DFT results

* SiHCl3 on δ-Ni2Si(100) in the b < a < c setting, Ni-terminated, precovered with Cl (5.7 nm⁻²), slab area 1.05 × 10⁻¹⁴ cm² per cell: rev-vdW-DF2 shortest bond from adsorbate Si to surface Ni 2.22 Å, shortest bond from adsorbate H to surface Ni 1.51 Å, shortest bond from adsorbate Cl to surface Ni 2.42 Å, longest Cl-Si bond length within the adsorbate 2.14 Å, Si-H bond length within the adsorbate 1.89 Å
* (dimethylamino)silane on clean Ni(100), coverage 1.04 per nm², reacted: split into SiC2H6N (on Ni) and 3 × H (on Ni), 3 Si-H bonds opened: r2SCAN+rVV10 shortest bond from adsorbate Si to surface Ni 2.21 Å, shortest bond from adsorbate H to surface Ni 1.77 Å